TiAl (P4/mmm), randomly placed Ti atoms on Al sites, 2.9 per 100 lattice sites, or 6% of the Al sites by GGA-PBEsol => shortest distance from Al to the nearest Al 2.78 Å, shortest distance from Al to the nearest Ti 2.78 Å, shortest distance from Ti to the nearest Ti 2.74 Å